First-principles data

## Hf1 O2 (space group Pca21, orthorhombic), yttrium atom occupying a hafnium lattice site neighboring a strontium atom occupying a hafnium lattice site (Y_Hf–Sr_Hf), charge 0, spin 1/2, about C1 symmetry, nucleus: O with 2 Hf at 2.06 Å, 1 Y at 2.25 Å and 1 Sr at 2.86 Å, 2.61 Å from the atom with the most spin
HSE06 results
remark: a lower, rearranged state exists; the electron may be partly the host's own
¹⁷O hyperfine coupling (Axx + Ayy + Azz)/3: -12.1 MHz
anisotropic part b of the ¹⁷O hyperfine interaction (A∥ = a_iso + 2b): -9.89 MHz
¹⁷O quadrupole coupling constant: 0.96 MHz
EFG asymmetry parameter η: 0.73
integrated spin magnetization in the atom's Voronoi volume: 0.056 electrons
net s-electron spin within the atom's projector augmented-wave sphere: 0.002 electrons

## beta-Ga2O3 (space group C2/m, monoclinic), zinc atom occupying a gallium lattice site neighboring a hafnium atom occupying a gallium lattice site (Zn_Ga–Hf_Ga), charge +1, spin 1/2, on the Ga site with 4 O at a mean 1.84 Å and the Ga site with 6 O at a mean 2.00 Å, about C1 symmetry, nucleus: O with 3 Ga at 1.87 to 2.03 Å, 2.38 Å from the atom with the most spin
r2SCAN on HSE06 geometries results
remark: in a test radical the isotropic part was over 25% off the all-electron value
¹⁷O hyperfine coupling (Axx + Ayy + Azz)/3: -62.7 MHz
anisotropic part b of the ¹⁷O hyperfine interaction (A∥ = a_iso + 2b): -45.2 MHz

## alpha-Al2O3 (space group R-3c), Ge on Al's site next to Si on Al's site, charge -1, spin 1/2, about C3 symmetry, nucleus: O with 3 Al at 1.80 to 1.87 Å and 1 Ge at 2.04 Å, 2.04 Å from the atom with the most spin, mean of 3 alike
DD-PBE0 on HSE06 geometries results
remark: this charge is never the stable one
¹⁷O hyperfine coupling (Axx + Ayy + Azz)/3: 7.88 MHz
anisotropic part b of the ¹⁷O hyperfine interaction (A∥ = a_iso + 2b): -3.77 MHz
¹⁷O quadrupole coupling constant: -2.42 MHz
integrated spin magnetization in the atom's Voronoi volume: 0.024 electrons

## monoclinic ZrO2 (space group P21/c, monoclinic), vacancy on the oxygen sublattice neighboring a calcium atom occupying a zirconium lattice site (V_O–Ca_Zr), charge +1, spin 1/2, on the O site with 3 Zr at a mean 2.09 Å, about C1 symmetry, nucleus: O with 2 Zr at 2.15 to 2.25 Å and 1 Ca at 2.27 Å, with the most spin
PBEsol on HSE06 geometries results
remark: this charge is never the stable one
¹⁷O hyperfine coupling (Axx + Ayy + Azz)/3: -22.5 MHz
anisotropic part b of the ¹⁷O hyperfine interaction (A∥ = a_iso + 2b): -86.3 MHz
¹⁷O quadrupole coupling constant: -9.61 MHz
integrated spin magnetization in the atom's Voronoi volume: 0.591 electrons

## HfZrO4 (space group Pc), Ga on Hf's site next to Ta on Hf's site, polar orthorhombic phase, Hf and Zr in alternate (001) planes, charge +1, spin 1/2, about C1 symmetry, nucleus: O with 1 Hf at 2.03 Å, 1 Ga at 2.04 Å and 1 Zr at 2.16 Å, 2.53 Å from the atom with the most spin
DD-PBE0 on HSE06 geometries results
remark: a lower, rearranged state exists
¹⁷O hyperfine coupling (Axx + Ayy + Azz)/3: -17.3 MHz
anisotropic part b of the ¹⁷O hyperfine interaction (A∥ = a_iso + 2b): -18.6 MHz
¹⁷O quadrupole coupling constant: -2.13 MHz
integrated spin magnetization in the atom's Voronoi volume: 0.109 electrons

## hexagonal La2O3, vacancy on the oxygen sublattice neighboring a fluorine atom occupying an oxygen lattice site (V_O–F_O), charge -2, spin 3/2, on the O site with 6 La at a mean 2.73 Å and the O site with 4 La at a mean 2.39 Å, about Cs symmetry, nucleus: O with 4 La at 2.30 to 2.48 Å, 4.63 Å from the atom with the most spin
HSE06 results
remark: the ground state is unsure
¹⁷O hyperfine coupling (Axx + Ayy + Azz)/3: -1.22 MHz
anisotropic part b of the ¹⁷O hyperfine interaction (A∥ = a_iso + 2b): 1.08 MHz
¹⁷O quadrupole coupling constant: -1.27 MHz
EFG asymmetry parameter η: 0.83
integrated spin magnetization in the atom's Voronoi volume: 0.122 electrons
net s-electron spin within the atom's projector augmented-wave sphere: 0.001 electrons

## rutile SnO2 (space group P42/mnm, tetragonal), molybdenum atom occupying a tin lattice site (Mo_Sn), charge +1, spin 1/2, about D2h symmetry, nucleus: O with 3 Sn at 2.06 Å, 3.61 Å from the atom with the most spin, mean of 4 alike
DD-PBE0 on HSE06 geometries results
¹⁷O hyperfine coupling (Axx + Ayy + Azz)/3: -0.90 MHz
anisotropic part b of the ¹⁷O hyperfine interaction (A∥ = a_iso + 2b): 0.22 MHz
¹⁷O quadrupole coupling constant: 6.68 MHz
integrated spin magnetization in the atom's Voronoi volume: 0.001 electrons

## anatase TiO2 (space group I41/amd), vanadium (V, which isn't a vacancy) on Ti's site, charge 0, spin 1/2, about Cs symmetry, nucleus: O with 1 V at 1.77 Å and 2 Ti at 2.05 to 2.07 Å, 1.77 Å from the atom with the most spin
HSE06 results
¹⁷O hyperfine coupling (Axx + Ayy + Azz)/3: 8.06 MHz
anisotropic part b of the ¹⁷O hyperfine interaction (A∥ = a_iso + 2b): 1.79 MHz
¹⁷O quadrupole coupling constant: -1.66 MHz
EFG asymmetry parameter η: 0.14
integrated spin magnetization in the atom's Voronoi volume: -0.040 electrons
net s-electron spin within the atom's projector augmented-wave sphere: -0.001 electrons